Computed values

The etch step (*Si)GeH3 + HCl(g) → *SiH + GeH3Cl(g) (HCl breaking the last Ge-Si back bond) on Si(111) whose top-layer Si atoms each carry one H (1.15 nm² cell) was studied in transition-state theory on RPBE//r2SCAN+rVV10 (remark: r2SCAN+rVV10 missed its lab check on barriers), where its log10(rate/s⁻¹) per free site, from the gas at 1 Torr and 25 °C equals -29.3, its log10(rate/s⁻¹) per free site, from the gas at 1 Torr and 250 °C equals -15.7 and its log10(rate/s⁻¹) per free site, from the gas at 1 Torr and 600 °C equals -8.3.
Within transition-state theory on r2SCAN+rVV10, the reaction O-Hf(C5H5)(NMe2)2* + H2O2 → O-Hf(C5H5)(NMe2)(OOH)* + HNMe2 (co-reactant's ligand exchange; following O-H* + HfCp(NMe2)3 → O-Hf(C5H5)(NMe2)2* + HNMe2; the grafted Hf is bonded to one O of the surface) on α-cristobalite SiO2(101) surface with a single-silanol density of 4.9 nm⁻² (1.63 nm² cell) (remark: this method missed its lab check on barriers; a barrierless path may exist) is found to have a log10(rate/s⁻¹) per free site from the gas at 1 Torr, 300 °C of 4.8, a log10(rate/s⁻¹) per free site from the gas at 1 Torr, 400 °C of 4.1, a base-10 logarithm of the rate constant (s⁻¹) at 100 °C, with the adsorbed state as the initial state of 9.2, a base-10 logarithm of the rate constant (s⁻¹) at 200 °C, with the adsorbed state as the initial state of 9.8, a base-10 logarithm of the rate constant (s⁻¹) at 300 °C, with the adsorbed state as the initial state of 10.2 and a base-10 logarithm of the rate constant (s⁻¹) at 400 °C, with the adsorbed state as the initial state of 10.4.